Computed values

crystal & symmetry & functional & spin-fluctuation repulsion μ$_s$ \\
\hline
Ni2Al2Si & P3m1 & DFT (LDA) & 0.03 \\